First-principles data

According to DFT (r2SCAN), KBaAsO4 [No. 62] has a dν/dP of the highest-wavenumber mode of 8.1 cm-1/GPa, a Grüneisen parameter γi of the highest-wavenumber mode of 0.50, a min. Grüneisen γ (modes ≥ 50 cm-1) of -0.2 and a B of 53 GPa. According to DFT (r2SCAN), Ba2SrIrO6 [No. 12] has a dν/dP of the highest-wavenumber mode of 7.2 cm-1/GPa, a Grüneisen parameter γi of the highest-wavenumber mode of 1.07, a min. Grüneisen γ (modes ≥ 50 cm-1) of 0.23 and a B of 113 GPa. At the r2SCAN+U+rVV10 level, NH4FePO4·H2O [No. 7] shows a dν/dP of the highest-wavenumber mode of 5.7 cm-1/GPa, a Grüneisen parameter γi of the highest-wavenumber mode of 0.08 and a B of 52 GPa. According to DFT (r2SCAN), In4Sn3O12 [No. 1] has a dν/dP of the highest-wavenumber mode of 5.1 cm-1/GPa, a Grüneisen parameter γi of the highest-wavenumber mode of 1.30, a min. Grüneisen γ (modes ≥ 50 cm-1) of 0.37 and a B of 180 GPa. At the DFT (r2SCAN) level, TlNi2S2 [No. 139] shows a dν/dP of the highest-wavenumber mode of 6.5 cm-1/GPa, a Grüneisen parameter γi of the highest-wavenumber mode of 1.03, a min. Grüneisen γ (modes ≥ 50 cm-1) of 1.03 and a B of 51 GPa. At the DFT (r2SCAN) level, ThIrGa [No. 189] shows a dν/dP of the highest-wavenumber mode of 2.6 cm-1/GPa, a Grüneisen parameter γi of the highest-wavenumber mode of 1.83, a min. Grüneisen γ (modes ≥ 50 cm-1) of 1.4 and a B of 138 GPa. At the r2SCAN+rVV10 level, 2H-molybdenum diselenide shows a dν/dP of the highest-wavenumber mode of 2.5 cm-1/GPa, a Grüneisen parameter γi of the highest-wavenumber mode of 0.23, a min. Grüneisen γ (modes ≥ 50 cm-1) of 0.16 and a B of 34 GPa. Experimentally, MoSe2 (P63/mmc) has a bulk modulus of 45.7 GPa. According to DFT (r2SCAN), MgZnPdO4 [No. 74] has a dν/dP of the highest-wavenumber mode of 5.5 cm-1/GPa, a Grüneisen parameter γi of the highest-wavenumber mode of 1.33, a min. Grüneisen γ (modes ≥ 50 cm-1) of -0.43 and a B of 159 GPa. At the DFT (r2SCAN) level, CaPdF6 [No. 148] shows a dν/dP of the highest-wavenumber mode of 1.2 cm-1/GPa, a Grüneisen parameter γi of the highest-wavenumber mode of 0.04, a min. Grüneisen γ (modes ≥ 50 cm-1) of -0.49 and a B of 20 GPa. At the DFT (r2SCAN) level, CuGa3As2Se2 [No. 115] shows a dν/dP of the highest-wavenumber mode of 4.2 cm-1/GPa, a Grüneisen parameter γi of the highest-wavenumber mode of 1.06, a min. Grüneisen γ (modes ≥ 50 cm-1) of -0.8 and a B of 71 GPa.